HSE06 hybrid DFT predicts that RbKCdO$_2$ (rubidium potassium cadmium oxide) (I4mm) has a unit-cell parameter a of 4.054 Å, a lattice constant c of 14.39 Å, a ρ of 3.778 g cm⁻³, a nearest-neighbor distance averaged over all atoms of 2.282 Å and a minimum distance between any two atoms of 1.967 Å.
r2SCAN meta-GGA gives a neutral titanium antisite on the silver site ($\mathrm{Ti_{Ag}}$) in intermetallic TiAgAl$_2$ (P4/mmm) (32-atom cell) a mean radial shift ⟨Δr⟩ of the defect's first neighbours (negative if inward) of -0.005 Å and a largest atomic shift in the host crystal of 0.092 Å.
BLYP gives the (11-20) surface of Ni2CuIn2 (P3m1) (8.4 Å film) an average DOS within approximately ±0.2 eV of the Fermi level of 0.623 states/eV per atom.
HSE06 hybrid DFT predicts that Zn substituting for Li in LiBaOH (P4/nmm) (1 in 8) has a calculated largest gap near E$_F$ of 2.646 eV, a calculated HOMO-LUMO gap of 0.041 eV, a total spin moment per cell of 0.999 μB and a largest local spin magnetic moment μ$_{spin}$ of 0.227 μB.
DFT (PBEsol) gives Zn substituting for Sn in Mg9GaSn2 (P4/mmm) (1 in 8) an average DOS within approximately ±0.4 eV of the Fermi level of 0.383 states/eV per atom.
r2SCAN meta-GGA gives indium substituting for zinc ($\mathrm{In_{Zn}}$) in Sr$_2$ZnTeO$_6$ (C2/m) (1 in 4) a substitution energy of 0.77 eV.
rVV10 gives an isolated sheet of VSn$_3$SSe$_7$ (Cm) (2 layers) (remark: doubtful) a vacuum work function of 5.71 eV.
SG4 gives the (110) surface of In6PSb5 (C2/m) (7.9 Å film) an ionization potential (IP) of 4.19 eV.